Simulation summary

| Compound | Symmetry | System | Theory | Result |
|---|---|---|---|---|
| silicon carbide | P6_3/mmc | +2% uniaxial strain along [11-20] | CHGNet 0.3.0 (machine-learned potential) | energy relative to the unstrained cell 4.401 meV/atom; uniaxial stress, positive in tension 9.161 GPa |
| SnPbTe2 | Pmma | +0.5% biaxial strain in the (001) plane | optB88-vdW | energy relative to the unstrained cell 0.298 meV/atom; mean in-plane stress, positive in tension 0.291 GPa |
| Al2TaNbS8 | C2 | -3% biaxial strain in the (001) plane | MACE-MPA-0 (machine-learned potential) | energy relative to the unstrained cell 5.146 meV/atom; mean in-plane stress, positive in tension -1.031 GPa |
| BiNa6SbO8 | P2 | -1.5% biaxial strain in the (100) plane | SevenNet-0 (machine-learned potential) | energy relative to the unstrained cell 2.369 meV/atom; mean in-plane stress, positive in tension -1.966 GPa |